Simulation summary

CCSD(T)//ωB97X-D3(BJ) gives the gas-phase dissociative ionization e⁻ + BCl(NMe2)2 → B(NMe2)2⁺ + Cl + 2 e⁻ (remark: not checked against measurements) a 0 K thermochemical limit for the reaction of 10.14 eV.
r²SCAN ΔSCF predicts that Cu at an interstitial site adjacent to Si substituting for Hf in m-HfO2 (charge -1, atom: Si with 3 O at 1.68 to 1.73 Å and 1 Cu at 2.16 Å, part of the defect) (remark: such values missed their lab check; the frozen core may make Si's shifts 10 to 20% too large) has a Si 2p core-level shift with respect to Si_Hf in the 0 charge state of -2.85 eV, a Si 2p BE shift due to initial-state effects, relative to the Si-on-Hf defect at q = 0 of -2.52 eV and a final-state contribution to the Si 2p core-level shift relative to Si on the Hf site in charge state 0 of -0.33 eV.
r²SCAN predicts that Sb-substituted R3m InGaZnO4 (Ga-site fraction 6.25%, dopant density 7.7×10²⁰ cm⁻³) (layer-ordered structure (Ga and Zn on separate layers), neutral dopants in a periodic supercell, pristine r2SCAN lattice constants, 3m site symmetry) (remark: not checked against measurements; another form is close in energy, and other methods may prefer it) has a stress-free strain along c of 0.304 %, an eigenstrain perpendicular to the c axis of 0.384 %, a lattice strain Δa/a_0 normalised by the number of dopant atoms per unit volume of 4.66 Å^3 and a theoretical bandgap shift caused solely by the dopants' lattice strain of -0.040 eV.
ωB97X-D3(BJ) gives the gas-phase abstraction Rh(EtCp)(chd) + CH3 → Rh(cyclo[CH2CHCHCHCHCH])(EtCp) + CH4 (chd: 1,3-cyclohexadiene) a reaction entropy change ΔS at 298 K and a pressure of 1 bar of 2.7 J/(mol K) and a vibrational zero-point term in Δ_rH of 4.4 kJ mol⁻¹.
r²SCAN gives one F atom replacing one O atom in amorphous In-Zn oxide (In:Zn atomic ratio 1:5) (charge +1, as a fluoride ion, with F bonded to Zn at 1.96 Å, Zn at 2.17 Å, Zn at 2.20 Å, Zn at 2.39 Å) (remark: a learned potential made the glass) a largest harmonic vibrational wavenumber with only the defect atoms free to move of 377 1/cm and a net atomic charge of that F from Bader analysis of -0.80 e.
r²SCAN predicts that Ni on Au's site in AuAl2 (space group Fm-3m) (rich limits set by the pure elements or spontaneous vacancies, ignoring other compounds) (remark: not checked against measurements) has a heat of solution of bulk nickel at the Au-rich limit of 0.04 eV and a heat of solution of bulk nickel at the Al-rich limit of -1.41 eV.
harmonic transition-state theory on RPBE//rev-vdW-DF2 predicts that CH3CH2OH(ads) → CH2CH2OH(ads) + H(ads) on MeCp-covered Ir(111) (1.9 MeCp/nm²) (supercell area of 1.61 nm²) (remark: any barrier to entering the layer is left out) has a decadic logarithm of the reactive sticking coefficient at 300 °C in the absence of blocking by the layer of -17.5.
binary-encounter-Bethe (BEB) theory on G0W0 levels//ωB97X-D3(BJ) gives gaseous Si(OH)4 (name: tetrahydroxysilane) (remark: not checked against measurements) an electron energy at the peak of the ionisation cross section of 92 eV.
RPBE on r²SCAN geometries gives vacancy-mediated migration of Cd in IrSi (space group Pnma, #62) (substitutional on the Si site, paired with a Si vacancy, b < a < c setting) (remark: not checked against measurements) a vacancy–solute binding energy, positive for attraction of 0.50 eV.
r²SCAN molecular dynamics gives the recoil ejection of Al(NH2) from the surface of AlN(0001), with NH2 on three in four of the top Al atoms and NH3 on the rest (kick along the outward normal to the group Al(NH2) as a whole, which has 3 Al-N bonds to the surface and whose Al lies 2.42 Å below the highest atom, 1.00 nm² cell at 0 K) (remark: not checked against measurements; may be off, as the trajectory didn't conserve energy well; the threshold for a recoil of one of its atoms alone could be quite different) an ejection threshold energy, Al leaving as Al(NH2)2 of 13.6 eV.
HSE06-D3(BJ)//r²SCAN+rVV10 predicts that the etch step (*O)2SiF2 + HF(g) + NH3(g) → (*O)SiF3 + *OH + NH3(g) (HF breaking the Si-O back bond, with NH3 as the proton's relay; once the site has reacted with 1 HF) on α-cristobalite SiO2(101) with 4.9 × 10¹⁴ NH2 cm⁻² (cell area 1.63 nm²) (remark: not checked against measurements; the surface is metastable, as it has a lower form) has a total adsorption energy of the two co-adsorbed reactants (negative for exothermic adsorption) of -1.19 eV and a ΔE on going from isolated reactants to isolated products at the preferred site among those tested of -0.40 eV.
HSE06 on r²SCAN geometries gives the recoil ejection of Si from the surface of β-Si3N4(10-10) (bare, then 2 N exchanged for 3 O, 3.0/nm²) (out-of-plane outward kick to Si, surface bonds 2 Si-N and 2 Si-O, 0.88 Å below the highest atom, 1.32 nm² cell, T 0 K) (remark: not checked against measurements) an unrelaxed binding energy of Si (cost of removal as a neutral atom, all atoms fixed) of 17.21 eV.
HSE06 on r²SCAN+rVV10 geometries predicts that a bilayer of WSiGeN4 (N-Si-N-W-N-Ge-N from the bottom) on WSi2N4 in AbBcBbA CaAbAaC stacking (stacking listed bottom to top, anions in uppercase, layers strained to a common in-plane lattice constant) (remark: not checked against measurements) has a zone-center VBM energy with the top-side vacuum level set to zero of -5.985 eV, a fraction of the VBM state localized on layer 1 from the bottom of 4 %, a fraction of the VBM state localized on layer 2 from the bottom of 96 %, a conduction band edge at K with respect to the vacuum level above the slab of -3.659 eV, a layer 1 contribution to the CBM (layers counted from the bottom) of 100 % and a layer 2 contribution to the CBM (layers counted from the bottom) of 0.00 %.
LDA on r²SCAN+rVV10 geometries predicts that a free-standing (100) film of 6 cation layers cut from polar orthorhombic (Pca21) Hf0.5Zr0.5O2 (polar axis c, Hf and Zr in alternate planes, 1×2 cell, bare, doped with 1 Mg for Hf and 1 O vacancy per 51 Å² cell, dopants in the second cation layer at the face with the lower vacuum level before doping) (remark: the same calculation in r2SCAN+rVV10 missed its lab check; the doped film is only metastable with the dopants in the middle; includes a rearrangement of a face with the dopants in the middle) has a segregation energy from the film center, negative if favorable of -0.721 eV per Mg.
r²SCAN gives a Zn atom (with a share of the trapped electrons; neighbours O at 1.92, 2.08 and 2.21 Å; nearest metal Ga at 2.47 Å; 2.64 Å from the defect) at interstitial H (charge -1; as a hydroxyl; nearest metals Ga at 2.3 Å, Zn at 2.6 Å, In at 2.7 Å, Ga at 2.8 Å and In at 2.8 Å) in a-In–Ga–Zn–O with cation ratio In:Ga:Zn = 3:1:2 (remark: a learned potential made the glass; it may ionize in a larger cell; metals trap two of the electrons, and in HSE06 such forms are almost never as stable as charge +1) a number of s electrons gained within the atom's sphere on introducing the defect of 0.07.
harmonic transition-state theory on optB88-vdW//rev-vdW-DF2 gives the reaction Ni(dmap)2* → Ni(CH3N(CH3)CHCH(CH3)O)(dmap)* + H* on Ni/Si-terminated NiSi(111) precovered with 7.8 Ni per nm² (1.54 nm² cell, dmap: 1-dimethylamino-2-propoxide) (remark: the same calculation in rev-vdW-DF2 missed its lab check on clean surfaces' barriers; may be too fast, as any rise to the separated fragments isn't counted) a log10 k_fwd (s⁻¹) at 200 °C of -3.7, a log10 k_fwd (s⁻¹) at 300 °C of -0.8, a log10 k_fwd (s⁻¹) at 400 °C of 1.2 and a log10 γ at 300 °C, γ = reaction probability per gas-surface collision of 0.0.
LDA on PBEsol geometries gives a-Co50Mo50 (liquid-quenched, initial magnetic moments all aligned) (remark: a learned potential made the glass) a density of states at the Fermi energy N(E_F) of 1.2 states/(eV atom).
HSE06 at r²SCAN's lattice gives Ga substituting for Hf adjacent to C substituting for O in ordered Hf0.5Zr0.5O2 (space group Pc, #7) (polar orthorhombic phase, Hf and Zr in alternate (001) planes, charge +3, at a 3-fold site of O, C1 symmetry, local vibrational mode: the highest of 4) (remark: its lab check passed, but had no case like this; the structure may be metastable in r2SCAN) a harmonic frequency of 1166 1/cm.
RPBE//r²SCAN+rVV10 predicts that the reaction PH3(g) → PH2* + H* (dissociative adsorption; PH2 goes to the Ga atom and H to the Sb atom) at two bonded surface atoms (bare Ga and bare Sb) on clean GaSb(110) (1.58 nm² cell) (remark: r2SCAN+rVV10 missed its lab check on barriers) has an energy barrier measured from the adsorbed state of 1.33 eV, a transition-state energy relative to the separated reactants of 1.15 eV and a reverse barrier height E_b,rev of 0.63 eV.
HISS gives interstitial hydrogen near the interface between HfO2 and Ge(001) (1.2 Å into the Ge from interface 2, the lower (001) face of Ge against HfO2, bonded to 1 O at charge +1, bonded to 1 O at charge -1, Fermi level at the VBM of Ge, against H2 molecules) (remark: one site in one model; includes a wider rearrangement of the stack; the H stays a proton, with its electrons on the stack's own atoms; its depth differs with its charge; not checked against measurements) a formation energy of the defect with charge q = -1 of 1.38 eV.
rev-vdW-DF2 predicts that SiH3Cl adsorbed on Si-terminated CoSi2(111) precovered with 2.7 Me-amd per nm² (1.49 nm² cell, Me-amd: N,N'-dimethylacetamidinate) (remark: this method missed its lab check on clean surfaces; the layer has a lower arrangement that the search missed) has a ΔE_ads (negative for stable adsorption) of -0.56 eV.
rev-vdW-DF2 gives SiH2I2 adsorbed on the Ru/Si-terminated (110) facet of RuSi with CsCl-type structure at an F precoverage of 12.3 per nm² (supercell area of 0.97 nm²) (remark: the surface itself rearranges; the layer rearranges into a lower form than its reference; an adsorbed state may be short-lived; it may split as it lands; the layer has a lower arrangement that the search missed; may include a further rebuilding of the surface) an adsorbate net charge from Bader charge analysis of 0.23 e, a change in work function due to adsorption of -0.59 eV and a highest harmonic wavenumber of the adsorbate of 2222 1/cm.
RPBE//r²SCAN+rVV10 predicts that the etch step Cl2(g) → Cl (on a further Ge) + Cl (on a further Ge), with the surface's Ge-Ge and Ge-Ge parted, and Ge-F formed (the first reaction of Cl2 near the Ge-Ge back bond of (*Ge)GeF3; once the site has reacted with 2 F2) on Ge(111), with one F on each top Ge atom (1.25 nm² cell) (remark: not checked against measurements; an adsorbed atom starts beneath the surface) has a ΔE_ads before reaction (negative if bound) of 0.58 eV.
PBE0-D3(BJ) on r²SCAN+rVV10 geometries gives the reaction Si-O + H2S → Si-SH + H-O of one molecule with one Si-O bond in Si32P4O74 model of phosphosilicate glass with one phosphorus atom per eight silicon atoms (one scissile bond of 1.62 Å selected for a low-lying transition state, with 4 O around the target Si and 2 Si around the leaving O, whose other bond is at 132° to it) (remark: the same calculation in r2SCAN+rVV10 missed its lab check on reaction energies; the glass is a bond-switching model) an energy change on reaction, starting from the free gas and the gas-free glass (negative when favoured) of 0.35 eV.
harmonic transition-state theory on optB88-vdW//rev-vdW-DF2 predicts that the reaction SiH3CH3* → SiH2CH3* + H* on Si/Ti-terminated C54-TiSi2(131) (axes a < b < c) (remark: the same calculation in rev-vdW-DF2 missed its lab check on barriers) has a log10 k_fwd (s⁻¹) at 200 °C of 11.8, a log10 k_fwd (s⁻¹) at 300 °C of 11.9, a log10 k_fwd (s⁻¹) at 400 °C of 12.0, a log10(k_rev/s⁻¹) at 300 °C, per site at unit coverages of 7.2 and a log10 γ at 300 °C, γ = reaction probability per gas-surface collision of 0.0.
rev-vdW-DF2 predicts that a single Ni adatom on bare RuO2(110) (remark: the same calculation in r2SCAN+rVV10 missed its lab check on barriers) has a lowest hopping diffusion barrier of 0.370 eV and a hopping diffusion barrier along the second easiest direction of 1.433 eV.
r²SCAN with HSE06 band edges predicts that interstitial B in zinc-blende GaP (space group F-43m) (with the pure elements as reservoirs) (remark: a lower state may be missing; not checked against measurements) has an E_form (E_F at midgap) of 4.07 eV and a favoured charge state with the Fermi energy at the middle of the band gap of 1 e.
r²SCAN+rVV10 predicts that an unsupported 6-cation-layer slab model of the rutile (P42/mnm) TiO2 (110) surface ((2×1) slab cell, clean, 2 La-for-Ti substitution and 1 V_O per 38 Å² surface unit cell, dopants in the surface cation plane) (remark: not checked against measurements; the k-mesh can miss a band edge) has an ionization potential (IP) at the face nearest the dopants of 7.42 eV, an ionisation energy of the far face of 7.65 eV, a surface electron affinity on the side of the slab closer to the dopants of 5.06 eV, an electron affinity of the far surface of 5.29 eV and a theoretical E_g (counting any surface states) of 2.36 eV.
r²SCAN predicts that an O atom (bonded to 4 In; 2.71 Å from the defect) at an O vacancy (charge +2; the missing O was bonded to 4 In; nearest metals In at 2.2 Å, In at 2.5 Å, In at 2.5 Å, In at 2.6 Å and In at 3.1 Å) in amorphous In-Ga-Zn oxide (In:Ga:Zn = 4:1:1) (remark: such values missed their lab check; a learned potential made the glass) has a ¹⁷O C_Q of 3.06 MHz and an electric field gradient asymmetry parameter of 0.24.
r²SCAN ΔSCF on HSE06 geometries predicts that a Ga atom (bonded to 1 O at 1.83 Å and 2 As at 2.40 to 2.49 Å; 0.0 Å from the defect's centre; 0.8 Å into the In0.5Ga0.5As from the interface) at a Ga dangling bond (backed by two As and one O) (charge +1; 0.8 Å into the In0.5Ga0.5As from the interface) in a stack of Al2O3 on the cation-terminated In0.5Ga0.5As(001) surface (remark: atoms' shifts narrowly missed their lab check; one small model of the interface; the alloy is an ordered stand-in) has a Ga 2p core-level shift relative to the mean binding energy inside defect-free In0.5Ga0.5As of 1.05 eV.
rev-vdW-DF2 predicts that an ordered monolayer of the phosphonic acid C11H25O4P (R-PO(OH)2 → RPO3H* + ½ H2, R = 11-hydroxyundecyl) on uncoated TiN(100) substrate (coverage 3.74 molecules nm⁻², 1 per surface cell) has a gauche defect count of the molecular tails of 0 per cell, a mean number of adsorbate–substrate bonds of 2 per molecule and an average adsorbate–substrate bond length d(O–Ti) of 2.07 Å.
r²SCAN+rVV10//rev-vdW-DF2 gives the reaction Ni(Me-amd)* → Ni(CH3NC(CH3)NCH2)* + H* on Al-terminated Ni2Al3(10-11) (Me-amd: N,N'-dimethylacetamidinate) (remark: this method puts whole depositions too far uphill) a ΔE_r (each adsorbed species calculated separately) of -0.22 eV.